Calculated properties

r²SCAN+rVV10//rev-vdW-DF2 predicts that the reaction CHCCHCHCHCHO* → CHCCHCCHCHO* + H* on Ru(0001) (remark: not checked against measurements) has a reaction energy (each species adsorbed separately) of -0.40 eV.